{"compound": "P63mc 4H-SiC with 6.25% B occupancy of the Si sublattice (3.0×10²¹ cm⁻³)", "system": "uncharged dopants in a regular array, each on a hexagonal site next to 4 carbon atoms, r2SCAN lattice as before doping, 3m symmetry at the dopant, SOC ignored", "method": "LAK on r2SCAN geometries", "remark": "not checked against measurements; another form is close in energy, and other methods may prefer it", "valence-band shift ΔE_v relative to the undoped crystal, aligned at the host cores [eV]": 0.327, "spectral weight retained by the valence band edge [%]": 86, "proportion of the VBM wavefunction residing on B [%]": 3.7, "doping-induced conduction band edge shift (aligned at the host cores) [eV]": 0.237, "conduction-band-edge spectral weight after doping [%]": 98, "B contribution to the conduction band minimum [%]": 0.7}
{"compound": "2H-stacked MoTe2 (P63/mmc) in which tantalum substitutes for 3.12% of the molybdenum atoms (impurity density 4.1×10²⁰ cm⁻³)", "system": "ordered uncharged dopants in a bulk layered crystal, r2SCAN+rVV10-optimized lattice of the undoped material, spin-orbit effects ignored", "method": "LAK on r2SCAN+rVV10 geometries", "remark": "not checked against measurements", "valence-band shift ΔE_v relative to the undoped crystal, aligned at the host cores [eV]": 0.040, "spectral weight retained by the valence band edge [%]": 95, "proportion of the VBM wavefunction residing on Ta [%]": 2.4, "doping-induced conduction band edge shift (aligned at the host cores) [eV]": 0.021, "conduction-band-edge spectral weight after doping [%]": 98, "Ta contribution to the conduction band minimum [%]": 0.7}